Simulation summary

harmonic transition-state theory on optB88-vdW//rev-vdW-DF2 gives the AlI₂ + CuCl → AlClI₂ + Cu reaction with all species adsorbed on Al-terminated θ-CuAl₂(001) (remark: the same calculation in rev-vdW-DF2 missed its lab check on barriers) a log10 of the site-normalized forward rate constant in s⁻¹ at unit coverages, 200 °C of 9.7, a log10 of the site-normalized forward rate constant in s⁻¹ at unit coverages, 300 °C of 10.3 and a log10 of the site-normalized forward rate constant in s⁻¹ at unit coverages, 400 °C of 10.6. harmonic transition-state theory on r2SCAN+rVV10//rev-vdW-DF2 gives the reaction Al(CH3)* + H* → Al* + CH4* on Co(0001) (remark: the same calculation in rev-vdW-DF2 missed its lab check on barriers) a log10 of the site-normalized forward rate constant in s⁻¹ at unit coverages, 200 °C of -10.8, a log10 of the site-normalized forward rate constant in s⁻¹ at unit coverages, 300 °C of -6.7, a log10 of the site-normalized forward rate constant in s⁻¹ at unit coverages, 400 °C of -3.9 and a log10 of the reverse rate constant in s⁻¹ at 300 °C, per site at unit coverages of 1.7. harmonic transition-state theory on rev-vdW-DF2 predicts that the reaction Al(N(CH3)2)* + H* → Al* + HN(CH3)2* on Al-terminated Al3Ti(110) (remark: this method missed its lab check on barriers; the saddle is only one stage's, and another may be higher; a lower minimum lies just before the saddle; DFT didn't follow the whole path) has a log10 of the site-normalized forward rate constant in s⁻¹ at unit coverages, 200 °C of 1.2, a log10 of the site-normalized forward rate constant in s⁻¹ at unit coverages, 300 °C of 3.5 and a log10 of the site-normalized forward rate constant in s⁻¹ at unit coverages, 400 °C of 5.1. harmonic transition-state theory on optB88-vdW//rev-vdW-DF2 predicts that N₂H₄* → 2 NH₂* on Br-precovered Mo(110) (3.6 Br/nm²) (1.12 nm² cell) (remark: the same calculation in rev-vdW-DF2 missed its lab check on clean surfaces' barriers) has a base-10 logarithm of the forward reaction rate constant in s⁻¹ at 200 °C of 11.2, a base-10 logarithm of the forward reaction rate constant in s⁻¹ at 300 °C of 11.6, a base-10 logarithm of the forward reaction rate constant in s⁻¹ at 400 °C of 11.9 and a log10 of the reverse rate constant in s⁻¹ at 300 °C, per site at unit coverages of -12.2. harmonic transition-state theory on optB88-vdW//rev-vdW-DF2 gives BO* dissociation to B* and O* on the Rh(111) surface (remark: the same calculation in rev-vdW-DF2 missed its lab check on barriers) a base-10 logarithm of the forward reaction rate constant in s⁻¹ at 200 °C of -12.9, a base-10 logarithm of the forward reaction rate constant in s⁻¹ at 300 °C of -8.7, a base-10 logarithm of the forward reaction rate constant in s⁻¹ at 400 °C of -5.7 and a log10 of the reverse rate constant in s⁻¹ at 300 °C, per site at unit coverages of 2.7. harmonic transition-state theory on optB88-vdW//rev-vdW-DF2 gives the reaction CHOH* → COH* + H* on Si-terminated CoSi2(111) (remark: the same calculation in rev-vdW-DF2 missed its lab check on barriers) a base-10 logarithm of the forward reaction rate constant in s⁻¹ at 200 °C of 0.8, a base-10 logarithm of the forward reaction rate constant in s⁻¹ at 300 °C of 2.9, a base-10 logarithm of the forward reaction rate constant in s⁻¹ at 400 °C of 4.4 and a log10 of the reverse rate constant in s⁻¹ at 300 °C, per site at unit coverages of 5.3. harmonic transition-state theory on rev-vdW-DF2 gives the reaction Ir(Me-amd)(CO)* → Ir(CO)* + Me-amd* on Al/Ir-terminated IrAl(110) (Me-amd: N,N'-dimethylacetamidinate) (remark: this method missed its lab check on barriers) a base-10 logarithm of the forward reaction rate constant in s⁻¹ at 200 °C of 7.7, a base-10 logarithm of the forward reaction rate constant in s⁻¹ at 300 °C of 8.6, a base-10 logarithm of the forward reaction rate constant in s⁻¹ at 400 °C of 9.2 and a log10 of the reverse rate constant in s⁻¹ at 300 °C, per site at unit coverages of 11.9. harmonic transition-state theory on r2SCAN+rVV10//rev-vdW-DF2 predicts that the reaction CCHCHCHC* → CCHCHCC* + H* on Ir(211) (remark: the same calculation in rev-vdW-DF2 missed its lab check on barriers) has a base-10 logarithm of the forward reaction rate constant in s⁻¹ at 200 °C of 6.8, a base-10 logarithm of the forward reaction rate constant in s⁻¹ at 300 °C of 7.9, a base-10 logarithm of the forward reaction rate constant in s⁻¹ at 400 °C of 8.7 and a log10 of the reverse rate constant in s⁻¹ at 300 °C, per site at unit coverages of 5.2. harmonic transition-state theory on rev-vdW-DF2 gives *CH₃C + *O → *CH₂C + *OH on Ru(101̄1) (remark: this method missed its lab check on barriers) a log10 of the site-normalized forward rate constant in s⁻¹ at unit coverages, 200 °C of -1.7, a log10 of the site-normalized forward rate constant in s⁻¹ at unit coverages, 300 °C of 0.8, a log10 of the site-normalized forward rate constant in s⁻¹ at unit coverages, 400 °C of 2.6 and a log10 of the reverse rate constant in s⁻¹ at 300 °C, per site at unit coverages of 6.5. harmonic transition-state theory on optB88-vdW//rev-vdW-DF2 gives the ring-to-chain isomerization of adsorbed C6 on Si-terminated TaSi₂(101̄2) (chain-C6: a chain of bare carbon atoms, ring-C6: a ring of bare carbon atoms) (remark: the same calculation in rev-vdW-DF2 missed its lab check on barriers; the surface itself rearranges) a base-10 logarithm of the forward reaction rate constant in s⁻¹ at 200 °C of 6.9, a base-10 logarithm of the forward reaction rate constant in s⁻¹ at 300 °C of 8.1, a base-10 logarithm of the forward reaction rate constant in s⁻¹ at 400 °C of 8.9 and a log₁₀ of the backward rate constant kb (s⁻¹) at 300 °C of -1.3. harmonic transition-state theory on optB88-vdW//rev-vdW-DF2 gives the reaction CH* → C* + H* on Si-terminated hexagonal MoSi2(10-11) (remark: the same calculation in rev-vdW-DF2 missed its lab check on barriers) a base-10 logarithm of the forward reaction rate constant in s⁻¹ at 200 °C of -3.1, a base-10 logarithm of the forward reaction rate constant in s⁻¹ at 300 °C of -0.2, a base-10 logarithm of the forward reaction rate constant in s⁻¹ at 400 °C of 1.8 and a log10 of the reverse rate constant in s⁻¹ at 300 °C, per site at unit coverages of 0.4. harmonic transition-state theory on RPBE//rev-vdW-DF2 predicts that Al(acac)I2* → Al(acac)I* + I* on the Al/Co-terminated CoAl(110) surface (acac: acetylacetonate) (remark: an adsorbate has partly split; the barrier may be far too high, as the path may not begin at the reactant's lowest pose) has a base-10 logarithm of the forward reaction rate constant in s⁻¹ at 200 °C of -9.5, a base-10 logarithm of the forward reaction rate constant in s⁻¹ at 300 °C of -5.9 and a base-10 logarithm of the forward reaction rate constant in s⁻¹ at 400 °C of -3.4. harmonic transition-state theory on rev-vdW-DF2 gives the CH₃CH(CH₂)CH₃ detachment step on Al–Rh-terminated RhAl(110) (Al(CH₃CH(CH₂)CH₃)2(acac)* → Al(CH₃CH(CH₂)CH₃)(acac)* + CH₃CH(CH₂)CH₃*) (acac: acetylacetonate) (remark: this method missed its lab check on barriers; only an estimate, as no saddle converged) a base-10 logarithm of the forward reaction rate constant in s⁻¹ at 200 °C of 8.4, a base-10 logarithm of the forward reaction rate constant in s⁻¹ at 300 °C of 9.1, a base-10 logarithm of the forward reaction rate constant in s⁻¹ at 400 °C of 9.5, a log10 of the reverse rate constant in s⁻¹ at 300 °C, per site at unit coverages of 4.0 and a log10 of the fraction of gas-phase collisions with the surface that lead to reaction at 300 °C of 0.0. harmonic transition-state theory on optB88-vdW//rev-vdW-DF2 gives the reaction TaNCl3* → TaNCl2* + Cl* on N-terminated ε-TaN(10-11) (remark: the same calculation in rev-vdW-DF2 missed its lab check on barriers) a base-10 logarithm of the forward reaction rate constant in s⁻¹ at 200 °C of 12.2, a base-10 logarithm of the forward reaction rate constant in s⁻¹ at 300 °C of 12.2, a base-10 logarithm of the forward reaction rate constant in s⁻¹ at 400 °C of 12.2 and a log10 of the reverse rate constant in s⁻¹ at 300 °C, per site at unit coverages of 6.0. harmonic transition-state theory on optB88-vdW//rev-vdW-DF2 predicts that the bond scission of adsorbed CH₃CH that gives CH₃* and CH* on Si-terminated C54-type TiSi₂(111) (remark: the same calculation in rev-vdW-DF2 missed its lab check on barriers) has a base-10 logarithm of the forward reaction rate constant in s⁻¹ at 200 °C of -4.4, a base-10 logarithm of the forward reaction rate constant in s⁻¹ at 300 °C of -1.2, a base-10 logarithm of the forward reaction rate constant in s⁻¹ at 400 °C of 1.0 and a log10 of the reverse rate constant in s⁻¹ at 300 °C, per site at unit coverages of -2.9. harmonic transition-state theory on rev-vdW-DF2 gives the reaction MoF5* + H* → MoF4* + HF* on Si-terminated Mo3Si(110) (remark: this method missed its lab check on barriers; a lower path, on which other bonds change too, may exist) a log10 of the site-normalized forward rate constant in s⁻¹ at unit coverages, 200 °C of 1.6, a log10 of the site-normalized forward rate constant in s⁻¹ at unit coverages, 300 °C of 3.8 and a log10 of the site-normalized forward rate constant in s⁻¹ at unit coverages, 400 °C of 5.3. harmonic transition-state theory on RPBE//rev-vdW-DF2 gives the bond-breaking step that turns adsorbed NHCHCHNH into adsorbed NHCHCHN plus hydrogen adatom on Al/Ni-terminated NiAl(110) a base-10 logarithm of the forward reaction rate constant in s⁻¹ at 200 °C of 6.5, a base-10 logarithm of the forward reaction rate constant in s⁻¹ at 300 °C of 7.9, a base-10 logarithm of the forward reaction rate constant in s⁻¹ at 400 °C of 8.8, a log10 of the reverse rate constant in s⁻¹ at 300 °C, per site at unit coverages of 1.5 and a log10 of the fraction of gas-phase collisions with the surface that lead to reaction at 300 °C of -4.6. harmonic transition-state theory on rev-vdW-DF2 gives the surface reaction Al(C₂H₅)₃* + TiF₄* → Al(C₂H₅)₃F* + TiF₃* on the Al-terminated γ-TiAl(110) surface (remark: this method missed its lab check on barriers; only an estimate, as no saddle converged) a log10 of the site-normalized forward rate constant in s⁻¹ at unit coverages, 200 °C of 4.3, a log10 of the site-normalized forward rate constant in s⁻¹ at unit coverages, 300 °C of 5.8 and a log10 of the site-normalized forward rate constant in s⁻¹ at unit coverages, 400 °C of 6.9. harmonic transition-state theory on r2SCAN+rVV10//rev-vdW-DF2 gives the reaction Ti(HN(CH3)2)(N(CH3)2)(NH)* → Ti(N(CH3)2)(NH)* + HN(CH3)2* on N/Ti-terminated TiN(100) (remark: the same calculation in rev-vdW-DF2 missed its lab check on barriers) a base-10 logarithm of the forward reaction rate constant in s⁻¹ at 200 °C of 7.1, a base-10 logarithm of the forward reaction rate constant in s⁻¹ at 300 °C of 8.0, a base-10 logarithm of the forward reaction rate constant in s⁻¹ at 400 °C of 8.6 and a log10 of the reverse rate constant in s⁻¹ at 300 °C, per site at unit coverages of 8.4. harmonic transition-state theory on rev-vdW-DF2 gives the reaction CNH2* → CNH* + H* on Cu(111) (remark: this method missed its lab check on barriers) a base-10 logarithm of the forward reaction rate constant in s⁻¹ at 200 °C of -0.8, a base-10 logarithm of the forward reaction rate constant in s⁻¹ at 300 °C of 1.6, a base-10 logarithm of the forward reaction rate constant in s⁻¹ at 400 °C of 3.4 and a log10 of the reverse rate constant in s⁻¹ at 300 °C, per site at unit coverages of 0.1. harmonic transition-state theory on r2SCAN+rVV10//rev-vdW-DF2 predicts that the reaction MoI* → Mo* + I* on Mo/N-terminated β-Mo2N(001) (remark: the same calculation in rev-vdW-DF2 missed its lab check on barriers) has a base-10 logarithm of the forward reaction rate constant in s⁻¹ at 200 °C of 10.8, a base-10 logarithm of the forward reaction rate constant in s⁻¹ at 300 °C of 11.1, a base-10 logarithm of the forward reaction rate constant in s⁻¹ at 400 °C of 11.3 and a log10 of the reverse rate constant in s⁻¹ at 300 °C, per site at unit coverages of 10.6. harmonic transition-state theory on RPBE//rev-vdW-DF2 predicts that the reaction Ni(tmeda)Cl2* + H* → Ni(tmeda)Cl* + HCl* on Ni-terminated δ-Ni2Si(100) (axes b < a < c) (tmeda: tetramethylethylenediamine) (remark: only an estimate, as no saddle converged) has a log10 of the site-normalized forward rate constant in s⁻¹ at unit coverages, 200 °C of 2.3, a log10 of the site-normalized forward rate constant in s⁻¹ at unit coverages, 300 °C of 4.5, a log10 of the site-normalized forward rate constant in s⁻¹ at unit coverages, 400 °C of 6.1 and a log10 of the reverse rate constant in s⁻¹ at 300 °C, per site at unit coverages of 3.0. harmonic transition-state theory on RPBE//rev-vdW-DF2 gives the reaction cyclo[CCCHCHCH]* → CHCHCHCC* on Al-terminated RuAl(100) a base-10 logarithm of the forward reaction rate constant in s⁻¹ at 200 °C of -5.1, a base-10 logarithm of the forward reaction rate constant in s⁻¹ at 300 °C of -1.8, a base-10 logarithm of the forward reaction rate constant in s⁻¹ at 400 °C of 0.5 and a log₁₀ of the backward rate constant kb (s⁻¹) at 300 °C of 9.4. harmonic transition-state theory on optB88-vdW//rev-vdW-DF2 predicts that the reaction HCO* → CO* + H* on Si-terminated MnP-type RhSi(011) (axes b < a < c) (remark: the same calculation in rev-vdW-DF2 missed its lab check on barriers) has a base-10 logarithm of the forward reaction rate constant in s⁻¹ at 200 °C of 6.6, a base-10 logarithm of the forward reaction rate constant in s⁻¹ at 300 °C of 7.9, a base-10 logarithm of the forward reaction rate constant in s⁻¹ at 400 °C of 8.8 and a log10 of the reverse rate constant in s⁻¹ at 300 °C, per site at unit coverages of 3.9. harmonic transition-state theory on optB88-vdW//rev-vdW-DF2 predicts that the reaction NiCp2* → Ni(Cp)* + (Cp)* on Ni/Si-terminated NiSi(111) precovered with 2.6 Si per nm² (1.54 nm² cell) (remark: the same calculation in rev-vdW-DF2 missed its lab check on clean surfaces' barriers; the path may rise further; only an estimate, as no saddle converged; may be too fast, as any rise to the separated fragments isn't counted) has a base-10 logarithm of the forward reaction rate constant in s⁻¹ at 200 °C of -1.9, a base-10 logarithm of the forward reaction rate constant in s⁻¹ at 300 °C of 0.8, a base-10 logarithm of the forward reaction rate constant in s⁻¹ at 400 °C of 2.7 and a log10 of the fraction of gas-phase collisions with the surface that lead to reaction at 300 °C of -4.5. harmonic transition-state theory on RPBE//rev-vdW-DF2 predicts that the reaction TaF5* + Al* → TaF4* + AlF* on Al-terminated Al3Ta(110) has a log10 of the site-normalized forward rate constant in s⁻¹ at unit coverages, 200 °C of 7.6, a log10 of the site-normalized forward rate constant in s⁻¹ at unit coverages, 300 °C of 8.7, a log10 of the site-normalized forward rate constant in s⁻¹ at unit coverages, 400 °C of 9.4 and a log10 of the reverse rate constant in s⁻¹ at 300 °C, per site at unit coverages of 5.4.